DFT results

Ba$_{4}$Hf$_{3}$S$_{10}$ (space group I4/mmm, no. 139), In on the Hf site (site 2 of 2), 1 in 6 by r²SCAN (remark: doubtful: the moment doesn't fit the electron count, so bands are partly filled on this k-mesh) => calculated largest energy gap near the Fermi level 0.939 eV, calculated gap between the highest occupied and lowest unoccupied levels 0.000 eV
lithium azide (LiN3) (space group C2/m), (010) surface, 9.9 Å film by PET-OMat-S (machine-learned potential) => surface energy per unit area 0.14 J m⁻²